DFT results

the Sc-Ni compound Sc3Ni4 (R-3) was studied in r2SCAN, where its ωp equals 2.79 eV, its RMS Fermi velocity equals 3.11 ×10⁵ m/s, its ρ0 × λ equals 20.7 ×10⁻¹⁶ Ω m², its smallest intraband plasma frequency equals 2.63 eV, its Drude plasma energy (maximum over directions) equals 2.87 eV and its best-axis ρλ equals 20.0 ×10⁻¹⁶ Ω m².
Cs2LiCrS4 (Fddd) was studied in r2SCAN+rVV10, where its ωp equals 0.90 eV, its RMS Fermi velocity equals 1.34 ×10⁵ m/s, its ρ0 × λ equals 90.0 ×10⁻¹⁶ Ω m², its smallest intraband plasma frequency equals 0.53 eV, its Drude plasma energy (maximum over directions) equals 1.32 eV and its best-axis ρλ equals 46.8 ×10⁻¹⁶ Ω m².
Within r2SCAN, the barium gold arsenide BaAu2As2 (C2/m) is found to have an ωp of 2.00 eV, an RMS Fermi velocity of 4.69 ×10⁵ m/s, a ρ0 × λ of 64.9 ×10⁻¹⁶ Ω m², a smallest intraband plasma frequency of 1.46 eV, a Drude plasma energy (maximum over directions) of 2.71 eV and a best-axis ρλ of 39.1 ×10⁻¹⁶ Ω m².
the Mg-Co-Zn compound MgCo6Zn6 (Immm) was studied in r2SCAN, where its ωp equals 5.07 eV, its RMS Fermi velocity equals 5.80 ×10⁵ m/s, its ρ0 × λ equals 14.4 ×10⁻¹⁶ Ω m², its smallest intraband plasma frequency equals 4.39 eV, its Drude plasma energy (maximum over directions) equals 6.05 eV and its best-axis ρλ equals 13.5 ×10⁻¹⁶ Ω m².
Within r2SCAN, V9Cr3B8 (P2/m) is found to have an ωp of 2.85 eV, an RMS Fermi velocity of 2.92 ×10⁵ m/s, a ρ0 × λ of 19.6 ×10⁻¹⁶ Ω m², a smallest intraband plasma frequency of 2.51 eV, a Drude plasma energy (maximum over directions) of 3.27 eV and a best-axis ρλ of 14.3 ×10⁻¹⁶ Ω m².
Within r2SCAN, the calcium platinum gold germanide Ca2Pt4AuGe3 (P-4m2) is found to have an ωp of 4.49 eV, an RMS Fermi velocity of 5.44 ×10⁵ m/s, a ρ0 × λ of 13.9 ×10⁻¹⁶ Ω m², a smallest intraband plasma frequency of 3.48 eV, a Drude plasma energy (maximum over directions) of 4.91 eV and a best-axis ρλ of 11.0 ×10⁻¹⁶ Ω m².
the La-Ta-Al compound LaTa2Al4 (I4/mmm) was studied in r2SCAN, where its ωp equals 3.53 eV, its RMS Fermi velocity equals 3.86 ×10⁵ m/s, its ρ0 × λ equals 17.1 ×10⁻¹⁶ Ω m², its smallest intraband plasma frequency equals 3.11 eV, its Drude plasma energy (maximum over directions) equals 4.26 eV and its best-axis ρλ equals 12.9 ×10⁻¹⁶ Ω m².
Fe5CoGa2 (Pbam) was studied in r2SCAN, where its ωp equals 3.98 eV, its RMS Fermi velocity equals 4.44 ×10⁵ m/s, its ρ0 × λ equals 15.9 ×10⁻¹⁶ Ω m², its smallest intraband plasma frequency equals 3.89 eV, its Drude plasma energy (maximum over directions) equals 4.04 eV and its best-axis ρλ equals 14.3 ×10⁻¹⁶ Ω m².
the Ni-Cu-Zn compound NiCuZn (C2/c) was studied in r2SCAN, where its ωp equals 6.39 eV, its RMS Fermi velocity equals 6.84 ×10⁵ m/s, its ρ0 × λ equals 8.49 ×10⁻¹⁶ Ω m², its smallest intraband plasma frequency equals 5.43 eV, its Drude plasma energy (maximum over directions) equals 6.84 eV and its best-axis ρλ equals 7.43 ×10⁻¹⁶ Ω m².
Ac (Fm-3m) was studied in r2SCAN, where its ωp equals 4.63 eV, its RMS Fermi velocity equals 4.43 ×10⁵ m/s and its ρ0 × λ equals 10.9 ×10⁻¹⁶ Ω m².
Within r2SCAN, the V-Mo-Mn compound V4MoMn5 (P4/mmm) is found to have an ωp of 4.12 eV, an RMS Fermi velocity of 3.45 ×10⁵ m/s, a ρ0 × λ of 11.2 ×10⁻¹⁶ Ω m², a smallest intraband plasma frequency of 3.61 eV, a Drude plasma energy (maximum over directions) of 4.34 eV and a best-axis ρλ of 9.93 ×10⁻¹⁶ Ω m².
Within r2SCAN, ordered SrPt2Sb1.5As0.5 (P-4m2) is found to have an ωp of 4.08 eV, an RMS Fermi velocity of 5.62 ×10⁵ m/s, a ρ0 × λ of 19.4 ×10⁻¹⁶ Ω m², a smallest intraband plasma frequency of 2.85 eV, a Drude plasma energy (maximum over directions) of 4.57 eV and a best-axis ρλ of 15.2 ×10⁻¹⁶ Ω m².
the Y-Cu-Ga compound YCuGa (P6_3/mmc) was studied in r2SCAN, where its ωp equals 4.97 eV, its RMS Fermi velocity equals 5.91 ×10⁵ m/s, its ρ0 × λ equals 12.3 ×10⁻¹⁶ Ω m², its smallest intraband plasma frequency equals 4.20 eV, its Drude plasma energy (maximum over directions) equals 6.22 eV and its best-axis ρλ equals 7.67 ×10⁻¹⁶ Ω m².
Within r2SCAN, the calcium yttrium silicide Ca3Y3Si4 (Amm2) is found to have an ωp of 1.70 eV, an RMS Fermi velocity of 2.42 ×10⁵ m/s, a ρ0 × λ of 43.6 ×10⁻¹⁶ Ω m², a smallest intraband plasma frequency of 1.26 eV, a Drude plasma energy (maximum over directions) of 2.02 eV and a best-axis ρλ of 32.0 ×10⁻¹⁶ Ω m².
the Pt-In-Bi compound Pt6InBi (P4/mmm) was studied in r2SCAN, where its ωp equals 2.22 eV, its RMS Fermi velocity equals 2.96 ×10⁵ m/s, its ρ0 × λ equals 31.4 ×10⁻¹⁶ Ω m², its smallest intraband plasma frequency equals 2.14 eV, its Drude plasma energy (maximum over directions) equals 2.25 eV and its best-axis ρλ equals 30.9 ×10⁻¹⁶ Ω m².
Within r2SCAN, the Y-Zn-In compound YZnIn (Imm2) is found to have an ωp of 3.14 eV, an RMS Fermi velocity of 4.25 ×10⁵ m/s, a ρ0 × λ of 25.4 ×10⁻¹⁶ Ω m², a smallest intraband plasma frequency of 2.46 eV, a Drude plasma energy (maximum over directions) of 3.44 eV and a best-axis ρλ of 21.6 ×10⁻¹⁶ Ω m².